Simulation summary

LiZnInWN$_4$ in Pc, No. 7 / HSE06 / calculated direct band gap: 3.87 eV / mass per unit volume: 6.75 g/cm³ / energy relative to competing phases: 41 meV atom⁻¹
K$_2$GaAlO$_4$ in Pbca, No. 61 / HSE06 / calculated direct band gap: 5.30 eV
PrEu$_2$TaO$_6$ in P2$_1$/c, No. 14 / HSE06 (remark: 4f levels left out) / calculated direct band gap: 2.26 eV
SrNb2O4 in Pbcm / HSE06 / calculated direct band gap: 2.20 eV / calculated band gap including spin-orbit coupling: 1.86 eV / mass per unit volume: 6.05 g/cm³ / energy relative to competing phases: -49 meV atom⁻¹
CaBe$_2$Sb$_2$ in C2/m, No. 12 / HSE06 / calculated direct band gap: 1.40 eV / calculated band gap including spin-orbit coupling: 0.37 eV / mass per unit volume: 4.56 g/cm³ / energy relative to competing phases: 44 meV atom⁻¹
Sr$_3$In$_4$Ga$_2$As$_6$ in P6$_3$mc, No. 186 / r²SCAN / calculated direct band gap: 0.26 eV
BaTlBi in P3m1 / HSE06 / calculated direct band gap: 1.04 eV
TcIrSi$_3$ in Pbcn, No. 60 / HSE06 / calculated direct band gap: 1.44 eV